Computed values

Compound; Case; Theory; Remark; 0 K thermochemical limit for the reaction [eV]
process H3PO3(g) + e⁻ → HOPHO2⁺(g, rearranged) + H(g) + 2e⁻; parent molecule: phosphonic acid; PBE0-D3(BJ)//ωB97X-D3(BJ); not checked against measurements; 11.92